Computed values

Compound; Symmetry; Case; Functional; Remark; Result; experiment
solid Ni(C12H28NP2Se2)2 (C12H28NP2Se2 has SMILES CC(C)P(=[Se])(N=P([Se-])(C(C)C)C(C)C)C(C)C); -; P1̄ molecular crystal with 2 formula units in the primitive unit cell; r2SCAN+rVV10//rev-vdW-DF2; the same calculation in rev-vdW-DF2 missed its lab check on differences between like compounds; "static energy of sublimation ΔE_sub, phonons and molecular vibrations excluded 220.0 kJ/mol; sublimation enthalpy at 298 K from the static energy with a −2RT correction 215.0 kJ/mol"; -
Rh (elemental rhodium); -; vacancy-assisted diffusion of substitutional Cr on Rh sites, path: the lowest for long-range travel; r2SCAN; -; migration energy 1.72 eV; -
cubic Ir (iridium); Fm3̄m; Cr_Ir; RPBE + defect scattering theory; "spin-orbit coupling would change it; it's magnetic in only some functionals"; dρ_0/dc (c → 0) 1.39 μΩ cm per at.%; -
the reaction cyclo[C(CH2CH3)(SiH2)CHCHCHCH]* → (EtCp)* + SiH2* on Ni-terminated δ-Ni2Si(100) (axes b < a < c); -; -; rev-vdW-DF2; this method missed its lab check; Ea from the adsorbed reactant 1.03 eV; -
reaction CH3N* → CH2N* + H* on Si-terminated ZrSi2(021) (axes c < a < b); -; -; rev-vdW-DF2; -; "C–H distance in the transition state, breaking bond 1.63 Å; ν‡ (magnitude of the imaginary frequency, fixed slab) 914 1/cm; q_Bader(ads) at the TS -1.51 e; E_ZPE(TS) − E_ZPE(IS) -0.17 eV"; -
cubic Mo (molybdenum); Im3̄m; (750) facet, vicinal to (110), no surface reconstruction; LDA on rescaled PBEsol geometries; not checked against measurements; γ_surf 3.4 J m⁻²; Mo (bcc, Im-3m): mean surface energy 2.2 J/m²
reaction Ru(chd)* + O* → Ru(cyclo[CH2CHCHCHCHCH])* + OH* on Ru(0001); -; chd: 1,3-cyclohexadiene; RPBE//rev-vdW-DF2; this method puts whole depositions too far uphill; reaction energy with each species adsorbed separately 0.93 eV; -
FSG (SiOF) with 7 at.% F (modeled as Si₃₆F₈O₆₈); -; reaction Si-O + HCl → Si-Cl + H-O of one molecule with one Si-O bond, single reaction site picked for a low TS: breaking bond 1.63 Å, first shell of attacked Si 4 O, first shell of leaving O 2 Si, angle at leaving atom 132°; transition-state theory on r2SCAN+rVV10; "not checked against measurements; the glass is a bond-switching model; may be several orders of magnitude too high; the highest of 2 saddles; rough, as the saddle's unstable mode wasn't resolved; no tunnelling or back reaction"; "log10 of the first-order rate constant in s⁻¹ at 25 °C for a molecule adjacent to the bond -12.5; log10 of the reaction rate per bond in s⁻¹ at 25 °C, in equilibrium with the gas at 1 bar -12.5"; -
GaP (gallium monophosphide); -; Znᵢ, q = +2, defect density 1×10²⁰ cm⁻³, without phonon-carrier scattering; PBEsol (partly with r2SCAN force constants) + T-matrix and Boltzmann transport; "the same calculation in r2SCAN missed its lab check on dopants that give free carriers; the defect's scattering is probably a little low"; "mode-averaged phonon-defect scattering rate at 0.5 THz with only the interatomic force constants (IFCs) perturbed 0.0030 ns⁻¹; mode-averaged phonon-defect scattering rate at 1 THz with only the interatomic force constants (IFCs) perturbed 0.070 ns⁻¹; mode-averaged phonon-defect scattering rate at 1.5 THz with only the interatomic force constants (IFCs) perturbed 0.79 ns⁻¹; mode-averaged phonon-defect scattering rate at 2 THz with only the interatomic force constants (IFCs) perturbed 12 ns⁻¹; mode-averaged phonon-defect scattering rate at 3 THz with only the interatomic force constants (IFCs) perturbed 50 ns⁻¹"; -
elementary step CHC(O)O* + * → CO₂* + CH* on Cu(111); -; -; r2SCAN+rVV10//rev-vdW-DF2; not checked against measurements; reaction energy with each species adsorbed separately 0.25 eV; -
(101̄4) MnCl₂ surface; -; reaction Mn(PMe3)2* + 2 Cl* → Mn vacancy + MnCl2(PMe3)2(g) at a top Mn atom (originally bonded to 5 Cl), surface area of 1.58 nm² per cell; RPBE//r2SCAN+rVV10; "not checked against measurements; a state may be metastable"; etch product desorption energy -0.15 eV; -
low quartz (silicon(IV) oxide); -; As_Si, total magnetic moment 1 μB for q = 0 and 0 μB for q = -1; HSE06; "one charge is never the lowest (negative U); such values missed their lab check"; "photoluminescence linewidth at 0 K for recombination of a conduction-band electron with the defect in charge state 0 0.72 eV; spectral width of the emission at T = 0 K (h⁺ capture, initial q = -1) 0.65 eV"; -
gaseous SiMe3(nBu); -; name: butyltrimethylsilane; ωB97M-V without VV10//ωB97X-D3(BJ); not checked against measurements; mean electronic polarisability at zero frequency 17.2 Å^3; -
amorphous SiO₂ (OH/Si = 1/6, modeled as Si₃₆O₇₅H₆); -; one Xe atom, at the bottleneck of one cell, in a ring of 10 Si and 10 O atoms, centered 1.85 Å from the nearest atom of the unperturbed glass, shortest contact Xe–H 2.86 Å; PBE0-D3(BJ) on r2SCAN+rVV10 geometries; "not checked against measurements; the glass is a bond-switching model"; "energy barrier for permeation from the gas phase to the highest saddle point on the most favourable path through the glass 2.54 eV; Ea for diffusion (highest transition state on the easiest route through the glass vs. the most stable site) 2.64 eV"; -
H on O's site in a stack of monoclinic HfO₂(001) between Ti₃AlC(001) electrodes; -; site in the monoclinic-phase HfO₂ film with 3 Hf bonds, 8.7 Å from the electrode's outermost plane at interface 1, 7.5×10¹³ cm⁻²; r2SCAN; one site in one model; "charge state q(EF = EF,electrode) 1 e; Bader electron transfer from the defect to the electrode 0.11; net atomic charge of H from Bader analysis -0.64 e; nearest-neighbor distance of the H atom, to Hf 2.12 Å"; -
amorphous InGaZnO_x (In/Ga/Zn molar ratio 1/1/4); -; Zn atom (bonded to 4 O at 1.95 to 2.06 Å), quenched, defect-free, sample ID 1; r2SCAN; "such values missed their lab check; a learned potential made the glass; the sign means little, as η is near 1"; "⁶⁷Zn quadrupole coupling constant (C_Q) 11.5 MHz; electric field gradient asymmetry parameter 0.98"; -